Relaxed structures from a DFT study of the reaction GeH4(g) + H* → GeH3* + H2(g) (exchange with a surface group; the molecule's H atom bonds to the surface group's H atom, and the rest of the molecule stays on the surface) at a surface N adatom on H-covered InN(0001)-2×2 with N adatoms

They can include metastable forms and reference structures, such as a clean host or a free molecule. Learned potentials proposed many of the starting structures, and made any amorphous part.

A slab (B3F9GeH19In48N51), relaxed in r2SCAN+rVV10 with the first 45 atoms held:
131
Lattice="12.2549 0 0 -6.1275 10.6131 0 0 0 27.5" pbc="T T F"
F 3.507 1.156 6
F 9.5 2.459 6
F -0.753 3.46 6
F -2.62 4.693 6
F 3.373 5.997 6
F 5.375 6.998 6
F 3.507 8.231 6
F -2.754 9.535 6
F -0.753 10.536 6
B 4.085 0 6.457
B -2.042 3.538 6.457
B 4.085 7.075 6.457
H 10.213 0 6.987
H 1.021 1.769 6.987
H 7.149 1.769 6.987
H 4.085 3.538 6.987
H 1.021 5.307 6.987
H 7.149 5.307 6.987
H -2.043 7.075 6.987
H -5.106 8.844 6.987
H 1.021 8.844 6.987
N 4.085 0 7.997
N 10.213 0 7.997
N 1.021 1.769 7.997
N 7.149 1.769 7.997
N -2.042 3.538 7.997
N 4.085 3.538 7.997
N 1.021 5.307 7.997
N 7.149 5.307 7.997
N -2.043 7.075 7.997
N 4.085 7.075 7.997
N -5.106 8.844 7.997
N 1.021 8.844 7.997
In 2.042 0 8.685
In 8.17 0 8.685
In -1.021 1.769 8.685
In 5.106 1.769 8.685
In 2.042 3.538 8.685
In 8.17 3.538 8.685
In -1.021 5.307 8.685
In 5.106 5.307 8.685
In -4.085 7.075 8.685
In 2.042 7.075 8.685
In -1.021 8.844 8.685
In 5.106 8.844 8.685
N 8.178 0.013 10.836
N 5.11 1.776 10.834
N 11.222 1.76 10.847
N 8.168 3.523 10.847
N 2.05 3.551 10.836
N -1.017 5.314 10.835
N 5.094 5.298 10.847
N -4.078 7.088 10.836
N 2.041 7.061 10.847
N -1.033 8.835 10.846
N 5.11 8.852 10.835
N -4.087 10.598 10.847
In 4.093 0.014 11.547
In 1.021 1.768 11.505
In -2.035 3.551 11.547
In 7.148 5.305 11.506
In 4.093 7.089 11.547
In 1.02 8.844 11.505
In 7.131 1.769 11.574
In 4.093 3.523 11.573
In 1.003 5.306 11.574
In -2.034 7.06 11.574
In 7.131 8.844 11.573
In 4.093 10.598 11.574
N 1.025 1.772 13.63
N 7.149 5.307 13.63
N 1.022 8.849 13.63
N 4.105 0.035 13.717
N 7.112 1.768 13.735
N 4.103 3.506 13.735
N -2.023 3.573 13.719
N 0.985 5.306 13.736
N -2.025 7.044 13.736
N 4.105 7.11 13.719
N 7.112 8.844 13.736
N 4.103 10.582 13.736
In 2.036 0.02 14.354
In -0.999 1.773 14.352
In 2.033 3.52 14.364
In 8.163 3.557 14.355
In 5.127 5.31 14.355
In 2.034 7.097 14.352
In 8.158 7.055 14.362
In -1.001 8.849 14.355
In 2.031 10.596 14.364
In 5.105 1.767 14.569
In -1.022 5.305 14.568
In 5.105 8.843 14.567
N 2.016 0.048 16.472
N -0.96 1.772 16.468
N 2.014 3.492 16.481
N 8.147 3.587 16.473
N 5.16 5.311 16.472
N 8.14 7.023 16.477
N 2.014 7.13 16.468
N -0.967 8.846 16.472
N 2.017 10.566 16.48
N 5.107 1.771 16.887
N -1.02 5.309 16.9
N 5.107 8.847 16.9
In 10.136 0.147 17.298
In 1.024 1.768 17.3
In 7.317 1.772 17.298
In 10.136 3.396 17.3
In 4.003 3.685 17.298
In 1.187 5.314 17.299
In 7.147 5.304 17.301
In 4.001 6.939 17.3
In -2.126 7.218 17.298
In -4.941 8.843 17.298
In 1.02 8.846 17.3
In -2.124 10.471 17.3
N 9.207 1.773 18.547
N 3.061 5.322 18.547
N -3.067 8.839 18.547
H 1.037 1.76 19.061
H 7.135 5.284 19.062
H 1.012 8.853 19.061
H 9.205 1.773 19.566
H 3.063 5.321 19.566
H -3.065 8.843 19.566
H 6.543 1.904 19.938
H 4.513 0.471 19.979
H 4.287 2.946 19.978
Ge 5.124 1.775 20.485
H 5.155 1.779 22.006

A slab (B3F9GeH19In48N51), relaxed in r2SCAN+rVV10 with the first 45 atoms held:
131
Lattice="12.2549 0 0 -6.1275 10.6131 0 0 0 27.5" pbc="T T F"
F 3.507 1.156 6
F 9.5 2.459 6
F -0.753 3.46 6
F -2.62 4.693 6
F 3.373 5.997 6
F 5.375 6.998 6
F 3.507 8.231 6
F -2.754 9.535 6
F -0.753 10.536 6
B 4.085 0 6.457
B -2.042 3.538 6.457
B 4.085 7.075 6.457
H 10.213 0 6.987
H 1.021 1.769 6.987
H 7.149 1.769 6.987
H 4.085 3.538 6.987
H 1.021 5.307 6.987
H 7.149 5.307 6.987
H -2.043 7.075 6.987
H -5.106 8.844 6.987
H 1.021 8.844 6.987
N 4.085 0 7.997
N 10.213 0 7.997
N 1.021 1.769 7.997
N 7.149 1.769 7.997
N -2.042 3.538 7.997
N 4.085 3.538 7.997
N 1.021 5.307 7.997
N 7.149 5.307 7.997
N -2.043 7.075 7.997
N 4.085 7.075 7.997
N -5.106 8.844 7.997
N 1.021 8.844 7.997
In 2.042 0 8.685
In 8.17 0 8.685
In -1.021 1.769 8.685
In 5.106 1.769 8.685
In 2.042 3.538 8.685
In 8.17 3.538 8.685
In -1.021 5.307 8.685
In 5.106 5.307 8.685
In -4.085 7.075 8.685
In 2.042 7.075 8.685
In -1.021 8.844 8.685
In 5.106 8.844 8.685
N 8.177 0.013 10.836
N 5.111 1.776 10.834
N 11.222 1.76 10.847
N 2.05 3.55 10.835
N 8.168 3.523 10.847
N -1.017 5.314 10.834
N 5.094 5.298 10.847
N -4.078 7.088 10.836
N 2.041 7.06 10.846
N -1.033 8.835 10.847
N 5.11 8.852 10.834
N -4.087 10.598 10.847
In 4.093 0.013 11.547
In 1.02 1.767 11.506
In -2.035 3.551 11.548
In 7.148 5.305 11.506
In 4.092 7.089 11.547
In 1.02 8.843 11.506
In 7.131 1.769 11.574
In 4.094 3.522 11.573
In 1.004 5.306 11.572
In -2.034 7.06 11.573
In 7.131 8.843 11.574
In 4.094 10.598 11.574
N 1.022 1.771 13.63
N 7.15 5.309 13.631
N 1.023 8.847 13.63
N 4.106 0.035 13.718
N 7.112 1.769 13.737
N 4.102 3.505 13.735
N -2.023 3.571 13.718
N 0.986 5.306 13.733
N -2.026 7.044 13.734
N 4.105 7.111 13.718
N 7.112 8.842 13.736
N 4.103 10.581 13.737
In 2.035 0.019 14.352
In -1 1.773 14.355
In 2.031 3.519 14.364
In 8.163 3.558 14.356
In 5.126 5.31 14.352
In 2.035 7.095 14.353
In 8.159 7.056 14.365
In -1 8.848 14.353
In 2.032 10.594 14.364
In 5.105 1.767 14.569
In -1.022 5.305 14.568
In 5.105 8.842 14.569
N 2.018 0.047 16.468
N -0.964 1.771 16.474
N 2.014 3.488 16.48
N 8.143 3.588 16.474
N 5.158 5.309 16.467
N 8.141 7.025 16.482
N 2.017 7.125 16.471
N -0.966 8.847 16.471
N 2.015 10.565 16.48
N 5.107 1.77 16.902
N -1.02 5.308 16.881
N 5.107 8.846 16.903
In 10.131 0.146 17.302
In 1.023 1.765 17.3
In 7.315 1.771 17.302
In 10.133 3.399 17.298
In 4.004 3.683 17.3
In 1.186 5.31 17.296
In 7.143 5.305 17.3
In 4.004 6.934 17.3
In -2.123 7.219 17.295
In -4.939 8.847 17.301
In 1.021 8.843 17.299
In -2.124 10.472 17.301
N 3.065 5.31 18.549
N -3.06 8.849 18.55
N 9.192 1.773 18.55
H 1.027 1.749 19.059
H 7.115 5.298 19.06
H 1.015 8.834 19.059
H 9.195 1.775 19.57
H 3.064 5.311 19.569
H -3.059 8.847 19.569
H -0.632 3.911 19.867
H -2.447 5.612 19.874
H -0.067 6.332 19.974
Ge -1.064 5.266 20.422
H -1.116 5.204 21.941

A slab (B3F9GeH19In48N51), relaxed in r2SCAN+rVV10 with the first 45 atoms held:
131
Lattice="12.2549 0 0 -6.1275 10.6131 0 0 0 27.5" pbc="T T F"
F 3.507 1.156 6
F 9.5 2.459 6
F -0.753 3.46 6
F -2.62 4.693 6
F 3.373 5.997 6
F 5.375 6.998 6
F 3.507 8.231 6
F -2.754 9.535 6
F -0.753 10.536 6
B 4.085 0 6.457
B -2.042 3.538 6.457
B 4.085 7.075 6.457
H 10.213 0 6.987
H 1.021 1.769 6.987
H 7.149 1.769 6.987
H 4.085 3.538 6.987
H 1.021 5.307 6.987
H 7.149 5.307 6.987
H -2.043 7.075 6.987
H -5.106 8.844 6.987
H 1.021 8.844 6.987
N 4.085 0 7.997
N 10.213 0 7.997
N 1.021 1.769 7.997
N 7.149 1.769 7.997
N -2.042 3.538 7.997
N 4.085 3.538 7.997
N 1.021 5.307 7.997
N 7.149 5.307 7.997
N -2.043 7.075 7.997
N 4.085 7.075 7.997
N -5.106 8.844 7.997
N 1.021 8.844 7.997
In 2.042 0 8.685
In 8.17 0 8.685
In -1.021 1.769 8.685
In 5.106 1.769 8.685
In 2.042 3.538 8.685
In 8.17 3.538 8.685
In -1.021 5.307 8.685
In 5.106 5.307 8.685
In -4.085 7.075 8.685
In 2.042 7.075 8.685
In -1.021 8.844 8.685
In 5.106 8.844 8.685
N 8.177 0.013 10.835
N 5.11 1.777 10.835
N 11.222 1.76 10.847
N 8.168 3.524 10.846
N 2.049 3.551 10.836
N -1.017 5.315 10.835
N 5.094 5.298 10.847
N -4.078 7.089 10.836
N 2.041 7.06 10.847
N -1.033 8.836 10.847
N 5.11 8.851 10.835
N -4.088 10.599 10.847
In 4.092 0.014 11.547
In 1.021 1.768 11.507
In -2.035 3.552 11.546
In 7.147 5.306 11.507
In 4.093 7.089 11.549
In 1.02 8.843 11.505
In 7.131 1.769 11.571
In 4.093 3.523 11.575
In 1.004 5.306 11.576
In -2.034 7.061 11.574
In 7.131 8.845 11.574
In 4.093 10.598 11.573
N 1.022 1.773 13.632
N 7.148 5.311 13.631
N 1.022 8.847 13.63
N 4.104 0.035 13.717
N 7.115 1.77 13.731
N 4.102 3.506 13.737
N -2.023 3.575 13.717
N 0.985 5.305 13.739
N -2.026 7.044 13.736
N 4.105 7.11 13.72
N 7.112 8.846 13.737
N 4.102 10.58 13.734
In -1.003 1.774 14.35
In 2.036 0.022 14.356
In 2.032 3.518 14.369
In 8.162 3.559 14.352
In 5.126 5.31 14.357
In 2.035 7.097 14.356
In 8.158 7.058 14.365
In -1.002 8.85 14.354
In 2.031 10.595 14.361
In 5.109 1.767 14.566
In -1.023 5.306 14.569
In 5.105 8.843 14.569
N 2.015 0.055 16.474
N -0.974 1.773 16.465
N 2.013 3.488 16.487
N 8.142 3.59 16.469
N 5.16 5.308 16.475
N 8.141 7.031 16.48
N 2.016 7.127 16.473
N -0.968 8.85 16.471
N 2.014 10.566 16.476
N 5.111 1.771 16.878
N -1.022 5.311 16.903
N 5.107 8.847 16.903
In 10.129 0.147 17.298
In 1.009 1.768 17.301
In 7.313 1.773 17.295
In 10.128 3.4 17.299
In 4.004 3.679 17.303
In 1.187 5.311 17.302
In 7.148 5.308 17.303
In 4.003 6.936 17.301
In -2.125 7.225 17.3
In 1.019 8.847 17.301
In -4.939 8.851 17.302
In -2.123 10.479 17.299
N 9.188 1.774 18.549
N 3.067 5.313 18.554
N -3.06 8.854 18.551
H 0.952 1.753 19.06
H 7.15 5.306 19.062
H 1.008 8.847 19.061
H 3.817 1.895 19.494
H 9.186 1.774 19.568
H 3.061 5.328 19.573
H -3.058 8.856 19.571
H 5.331 3.316 20.837
Ge 4.065 2.471 20.89
H 2.874 3.323 21.289
H 4.245 1.315 21.862

A slab (B3F9GeH17In48N51), relaxed in r2SCAN+rVV10 with the first 45 atoms held:
129
Lattice="12.2549 0 0 -6.1275 10.6131 0 0 0 27.5" pbc="T T F"
F 3.507 1.156 6
F 9.5 2.459 6
F -0.753 3.46 6
F -2.62 4.693 6
F 3.373 5.997 6
F 5.375 6.998 6
F 3.507 8.231 6
F -2.754 9.535 6
F -0.753 10.536 6
B 4.085 0 6.457
B -2.042 3.538 6.457
B 4.085 7.075 6.457
H 10.213 0 6.987
H 1.021 1.769 6.987
H 7.149 1.769 6.987
H 4.085 3.538 6.987
H 1.021 5.307 6.987
H 7.149 5.307 6.987
H -2.043 7.075 6.987
H -5.106 8.844 6.987
H 1.021 8.844 6.987
N 4.085 0 7.997
N 10.213 0 7.997
N 1.021 1.769 7.997
N 7.149 1.769 7.997
N -2.042 3.538 7.997
N 4.085 3.538 7.997
N 1.021 5.307 7.997
N 7.149 5.307 7.997
N -2.043 7.075 7.997
N 4.085 7.075 7.997
N -5.106 8.844 7.997
N 1.021 8.844 7.997
In 2.042 0 8.685
In 8.17 0 8.685
In -1.021 1.769 8.685
In 5.106 1.769 8.685
In 2.042 3.538 8.685
In 8.17 3.538 8.685
In -1.021 5.307 8.685
In 5.106 5.307 8.685
In -4.085 7.075 8.685
In 2.042 7.075 8.685
In -1.021 8.844 8.685
In 5.106 8.844 8.685
N 8.177 0.013 10.836
N 5.11 1.777 10.834
N 11.222 1.76 10.847
N 8.168 3.523 10.846
N 2.05 3.551 10.836
N -1.017 5.314 10.834
N 5.095 5.298 10.847
N -4.077 7.088 10.836
N 2.041 7.06 10.847
N -1.033 8.836 10.847
N 5.11 8.852 10.835
N -4.087 10.598 10.847
In 4.092 0.014 11.547
In 1.021 1.767 11.505
In -2.035 3.551 11.547
In 7.149 5.305 11.505
In 4.093 7.089 11.547
In 1.02 8.844 11.506
In 7.131 1.769 11.574
In 4.094 3.523 11.574
In 1.003 5.306 11.574
In -2.034 7.061 11.573
In 7.131 8.844 11.573
In 4.094 10.598 11.573
N 1.022 1.771 13.63
N 7.151 5.309 13.63
N 1.023 8.848 13.63
N 4.105 0.035 13.718
N 7.113 1.769 13.735
N 4.103 3.506 13.737
N -2.022 3.572 13.718
N 0.984 5.306 13.737
N -2.025 7.044 13.735
N 4.105 7.111 13.72
N 7.112 8.844 13.735
N 4.103 10.582 13.735
In 2.035 0.02 14.355
In -1.001 1.773 14.355
In 2.031 3.518 14.362
In 8.163 3.558 14.355
In 5.129 5.311 14.352
In 2.035 7.097 14.352
In 8.16 7.057 14.365
In -1 8.849 14.355
In 2.032 10.595 14.365
In 5.106 1.766 14.568
In -1.024 5.305 14.568
In 5.106 8.845 14.568
N 2.016 0.049 16.471
N -0.965 1.771 16.471
N 2.013 3.486 16.479
N 8.145 3.588 16.471
N 5.167 5.31 16.471
N 8.143 7.028 16.48
N 2.014 7.129 16.471
N -0.966 8.848 16.471
N 2.014 10.566 16.479
N 5.107 1.772 16.899
N -1.02 5.309 16.899
N 5.107 8.847 16.899
In 10.131 0.146 17.302
In 1.019 1.765 17.305
In 7.316 1.773 17.302
In 10.132 3.397 17.302
In 4.004 3.686 17.286
In 1.19 5.31 17.287
In 7.153 5.306 17.305
In 4.003 6.934 17.287
In -2.122 7.223 17.302
In -4.939 8.847 17.302
In 1.018 8.847 17.305
In -2.124 10.474 17.302
N 9.194 1.774 18.55
N 3.066 5.311 18.572
N -3.061 8.849 18.55
H 1.015 1.762 19.061
H 7.143 5.298 19.061
H 1.016 8.837 19.061
H 9.194 1.774 19.569
H -3.061 8.849 19.569
Ge 3.069 5.311 20.419
H 4.505 5.414 20.948
H 2.442 4.016 20.951
H 2.263 6.501 20.953
